Simulation summary

At the PBEsol on HSE06 bands+SOC level, AlGaP2 in R3m shows an electron mobility at 300 K (mean over directions) of 319.3 cm²/(V s), an electron mobility at 300 K (in the basal plane) of 294.0 cm²/(V s), an electron mobility at 300 K (along c) of 369.9 cm²/(V s), a hole mobility at 300 K (mean over directions) of 150.5 cm²/(V s), a hole mobility at 300 K (in the basal plane) of 163.5 cm²/(V s) and a hole mobility at 300 K (along c) of 124.5 cm²/(V s). At the r²SCAN level, SnSi3 in Imm2 (ε_[001] = +1.6%, uniaxial) shows a lowest optical phonon at the zone centre (negative if imaginary) of 50.45 cm⁻¹. At the optPBE-vdW level, Cu2SrS2 in I4/mmm shows a volume of 18.4 Å³/atom. At the PET-MAD-S 1.6 (machine-learned potential) level, Sn2SrBaN4 in I-4 (ε_[110] = -1%, uniaxial) shows an energy relative to the unstrained cell of 0.156 meV/atom and a uniaxial stress, positive in tension of -0.253 GPa.